DFT results

Within DFT (r2SCAN), Li$_2$O$_6$PaSb (space group R-3, No. 148) is found to have an energy above hull of 19 meV/atom, a cohesive energy of 5.53 eV/atom, a density of 6.52 g/cm³ and a formation energy with spin-orbit coupling of -2.624 eV/atom.
Within r²SCAN+rVV10, ClPoSb (space group P3m1, No. 156) is found to have a mean electron mass of 0.13 m_e.
Li$_2$O$_4$PuRb$_2$ (space group C2/m, No. 12) was studied in hybrid DFT (HSE06), where its calculated band gap equals 3.49 eV.
Bi$_2$O$_{21}$S$_6$ (space group P-1, No. 2) was studied in r²SCAN shifted to the HSE06 gap, where its refractive index at 589 nm (at 47° from c) equals 1.74, its refractive index at 589 nm (at 40° from a) equals 1.75 and its refractive index at 589 nm (perpendicular to the ac plane) equals 1.77.
Cs2PbCl3F (space group Immm) was studied in r²SCAN+rVV10, where its distance to the next valence band equals 1.85 eV.
YPu2F8 (space group C2/m) was studied in DFT (r2SCAN), where its calculated band gap with spin-orbit coupling equals 0.00 eV.
MgP$_2$Sr$_2$ (space group Cmc2$_1$, No. 36) was studied in r²SCAN+rVV10, where its bulk over shear modulus equals 1.55, its longitudinal sound speed equals 5.27 km/s, its transverse sound speed equals 3.10 km/s, its mean sound speed equals 3.44 km/s, its Debye temperature equals 343 K and its minimum lattice thermal conductivity equals 0.72 W/(m K).
Ba$_2$Ir$_3$PdSb$_4$ (space group P-4m2, No. 115) was studied in DFT (r2SCAN), where its mean Bader charge (Ba) equals 1.28 e, its mean Bader charge (Ir) equals -1.05 e, its mean Bader charge (Pd) equals -0.45 e and its mean Bader charge (Sb) equals 0.26 e.